Simulation summary

Formula  Symmetry  System  Functional  Remark  ¹⁷O principal hyperfine coupling constant (smallest in magnitude) [MHz]  ¹⁷O A-tensor eigenvalue of intermediate magnitude [MHz]  ¹⁷O A-tensor eigenvalue of largest magnitude [MHz]  A<sub>iso</sub>^core(¹⁷O) [MHz]
alpha-quartz silicon dioxide  -  Fe<sub>Si</sub>, charge -2, spin 2, about C2 symmetry, nucleus: O with 1 Si at 1.56 Å and 1 Fe at 1.95 Å, 1.95 Å from the atom with the most spin, mean of 2 alike  HSE06 hybrid DFT  -  -7.31  -8.68  -11.9  1.34
zinc(II) oxide (ZnO)  -  Co<sub>Zn</sub>, charge +1, spin 2, about Cs symmetry, nucleus: O with 4 Zn at 1.95 to 1.98 Å, 4.96 Å from the atom with the most spin, mean of 6 alike  HSE06 hybrid DFT  -  -0.09  -0.11  -0.75  0.11
alpha-Al2O3  R-3c  interstitial Cu, charge 0, spin 1/2, about C1 symmetry, nucleus: O with 3 Al at 1.80 to 1.89 Å and 1 Cu at 2.03 Å, 2.45 Å from the atom with the most spin  HSE06 hybrid DFT  this charge is never the stable one  -177  -177  -233  12.5
IGZO (InGaZnO<sub>4</sub>)  P2/m  Hf<sub>In</sub>–Va<sub>Ga</sub> center, Ga and Zn ordered in rows, charge -1, spin 1/2, on the In site with 6 O at a mean 2.19 Å, about C1 symmetry, nucleus: O with 2 Zn at 1.96 Å and 1 Ga at 2.17 Å, with the most spin  HSE06 hybrid DFT  -  77.9  78.2  -309  111
bixbyite In2O3  Ia-3  Ca on In's site, charge 0, spin 1/2, on the In site with 6 O at a mean 2.18 Å, about C1 symmetry, nucleus: O with 4 In at 2.12 to 2.25 Å, 2.71 Å from the atom with the most spin  HSE06 hybrid DFT  a lower, rearranged state exists  7.64  8.12  -40.0  13.7
rutile germania  P4<sub>2</sub>/mnm  Va<sub>O</sub>, charge +1, spin 1/2, about C2v symmetry, nucleus: O with 3 Ge at 1.88 to 1.91 Å, 1.88 Å from the atom with the most spin, mean of 2 alike  HSE06 hybrid DFT  this charge is never the stable one  -20.9  -21.0  -32.1  2.51
wurtzite AlN  P63mc  O on N's site, charge 0, spin 1/2, about Cs symmetry, nucleus: O with 4 Al at 1.85 to 2.03 Å, part of the defect, 2.03 Å from the atom with the most spin  HSE06 hybrid DFT  this charge is never the stable one  -244  -245  -273  2.80
m-hafnia  -  In<sub>Hf</sub>, charge 0, spin 1/2, about C1 symmetry, nucleus: O with 3 Hf at 2.09 to 2.15 Å and 1 O at 2.33 Å, 2.33 Å from the atom with the most spin  HSE06 hybrid DFT  a lower, rearranged state exists  2.10  2.98  -143  41.5
disilicon dinitride oxide (Si<sub>2</sub>N<sub>2</sub>O)  Cmc2<sub>1</sub>  H<sub>i</sub>, charge 0, spin 1/2, about Cs symmetry, nucleus: O with 2 Si at 1.62 Å, 2.44 Å from the atom with the most spin  HSE06 hybrid DFT  this charge is never the stable one  -12.3  -12.4  -23.1  2.41
monoclinic ZrO2  P21/c  vacancy of O, charge +1, spin 1/2, on the O site with 3 Zr at a mean 2.09 Å, about C1 symmetry, nucleus: O with 4 Zr at 2.13 to 2.31 Å, 6.09 Å from the atom with the most spin  HSE06 hybrid DFT  -  -11.2  -11.3  -15.3  0.81
beta-gallium(III) oxide  C2/m  F<sub>O</sub>–Va<sub>Ga</sub> center, charge +1, spin 3/2, on the Ga site with 4 O at a mean 1.84 Å and the O site with 3 Ga at a mean 1.91 Å, about Cs symmetry, nucleus: O with 3 Ga at 1.85 to 1.96 Å, 2.53 Å from the atom with the most spin, mean of 2 alike  HSE06 hybrid DFT  the ground state is unsure  -2.59  -2.85  -18.2  4.24
rutile (titania)  -  Va<sub>O</sub>, charge 0, spin 1, about C1 symmetry, nucleus: O with 3 Ti at 1.87 to 2.00 Å, 4.04 Å from the atom with the most spin  HSE06 hybrid DFT  -  0.23  4.42  6.01  -0.79
HfSiO4  I41/amd  vacancy of O next to a vacancy of Si, charge -3, spin 1/2, about Cs symmetry, nucleus: O with 2 Hf at 1.92 to 1.98 Å, 4.51 Å from the atom with the most spin  HSE06 hybrid DFT  -  -2.20  -2.48  -10.6  1.93
HZO (HfZrO<sub>4</sub>)  Pc  N<sub>O</sub>, polar orthorhombic phase, Hf and Zr in alternate (001) planes, charge 0, spin 1/2, on the O site with 2 Hf and 1 Zr at a mean 2.11 Å, about C1 symmetry, nucleus: O with 2 Zr at 2.13 to 2.26 Å and 2 Hf at 2.14 to 2.24 Å, 2.78 Å from the atom with the most spin  HSE06 hybrid DFT  this charge is never the stable one  -6.97  -7.06  -20.2  3.31